First-principles data

ordered Cs0.5K0.5S (space group Imm2) by rMS-RPBEl → volume per atom 43 Å3/atom
Sn7S5SeTe (space group R3m) by MACE-MPA-0 (machine-learned potential) → volume per atom 27 Å3/atom